Calculated properties

tetragonal AgPd2Mg (P4/mmm, #123)
functional: SevenNet-0 (machine-learned potential)
remark: doubtful: it relaxed to a cell whose proportions differ from the given one's by over 8%
volume: 16 Å³ per atom